Computed values

Compound, Space group, Case, Functional, Remark, E_f [eV]
InAuCuBi, P3m1, "neutral C interstitial, 36-atom cell, from the pure elements", DFT-PBEsol, -, 3.9
GaAl₃N₃P, Amm2, "neutral N_P, 64-atom cell, chemical potentials of the pure elements", DFT-PBEsol, -, -3.0
Sr₂Pd₄Zn₅, Fmmm, "neutral V_Pd, 33-atom cell, chemical potentials of the pure elements", DFT (LDA), doubtful: it includes the strain energy of another functional's geometry, 2.0
Ag2CuAl4, Imm2, "neutral Al vacancy (next to 2 Ag and 10 Al), 35-atom cell, from the pure elements", MACE-MPA-0 (machine-learned potential), -, 0.3
Mg₂Pb₃S₄Se, C2/m, "neutral V_Mg, 30-atom cell, chemical potentials of the pure elements", DFT-r2SCAN, -, 4.0
TiTaRu6, P4/mmm, "neutral Ta vacancy, 32-atom cell, from the pure elements", PET-OMat-S (machine-learned potential), -, 3.4
Pd₃Bi₂S₂, I2₁3, "neutral V_Bi, 28-atom cell, chemical potentials of the pure elements", r2SCAN+SOC, doubtful: it includes the strain energy of another functional's geometry, 1.1
Hf₃Fe₂In, P4/mmm, "neutral Hfᵢ, 24-atom cell, chemical potentials of the pure elements", AM05, doubtful: it includes the strain energy of another functional's geometry, 6.5
SrCaPb₂Te₄, P2/m, "neutral V_Te (next to 1 Ca, 3 Pb and 2 Sr), 32-atom cell, chemical potentials of the pure elements", AM05, doubtful: it includes the strain energy of another functional's geometry, 2.8
IrCo₅, Cm, "neutral V_Co (site 2 of 5), Co-rich environment, 36 atoms per supercell", DFT-PBEsol, -, 2.2
ScAgSn₂Se₄, P2/m, "neutral Sc_Sn (site 2 of 2), 32-atom cell, chemical potentials of the pure elements", rev-vdW-DF2, doubtful: it includes the strain energy of another functional's geometry, -2.4
In3GaTeS3, Pm, "neutral S-on-Te antisite, 32-atom cell, from the pure elements", DFT-PBEsol, -, -0.7